DFT results

Compound & Space group & System & Theory & Remark & Result \\
\hline
BaFeRuO6 & P312, no. 149 & - & PET-OMat-S (machine-learned potential) & - & volume 15.2 A^3/atom \\
Cs2MoF5 & P4/mmm, no. 123 & (001) biaxial strain, ε = +1.5% & GGA-PBEsol & not the ground state & max. atomic spin moment ms 1.871 μ_B; elastic strain energy 1.113 meV per atom; average in-plane stress (tensile positive) 0.511 GPa \\
GaSi3C3N & Pm, no. 6 & - & GGA-PBEsol & - & volume 10.5 A^3/atom \\
ordered Cd0.25Zn0.75O & R3m, no. 160 & (11-20) biaxial strain, ε = -1.6% & Hartree-Fock & - & elastic strain energy 5.029 meV per atom; average in-plane stress (tensile positive) -3.771 GPa \\
W2CoCu & Pmm2, no. 25 & in the W2CoPt lattice & HSE & - & electronic density of states near the Fermi level (within about 0.2 eV) 0.525 states/eV per atom; average Fermi velocity 4.894 10⁵ m/s \\
InGaAlN3 & Cm & - & GGA-PBEsol & doubtful & average high-frequency dielectric constant 6.212; direction-averaged n(0) 2.493 \\
LiAgAl2S4 & I-42m, no. 121 & - & vdW-DF2 & - & calculated band gap Eg 2.05 eV \\
Pd3Au & I4/mmm, no. 139 & - & EAM (force field) & without LO-TO splitting & highest-frequency Γ mode without LO–TO splitting 190 cm^-1 \\
Au2HgSiS3Te & Cm & - & GGA-PBEsol & doubtful: it relaxed to a cell whose proportions differ from the given one's by over 8% & calculated minimum direct band gap 0.136 eV \\
V5RuSi2 & P-4m2, no. 115 & - & GGA-PBEsol & without LO-TO splitting & highest-frequency Γ mode without LO–TO splitting 389 cm^-1 \\
ScHfAu2 & Fm-3m, no. 225 & - & DFT-LDA & doubtful: it includes the strain energy of another functional's geometry & enthalpy of formation -0.66 eV atom⁻¹ \\
TaNb2Mo3 & P4/mmm, no. 123 & - & HSE & - & volume 16.5 A^3/atom \\